DFT results

We ran hybrid DFT (HSE06) on In3GaAsP3 in Pm and found that its volume is 24.9 Å³ per atom.
When CsRb2Bi in Fm-3m is calculated with DFT-PBEsol, the volume is 44.9 Å³ per atom.